First-principles data

## ordered Ga0.75Al0.25N (Cm), +3% biaxial strain in the (001) plane, other dimensions held
GFN1-xTB (tight binding) results
energy relative to the unstrained cell: 15.21 meV/atom
mean in-plane stress, positive in tension: 5.957 GPa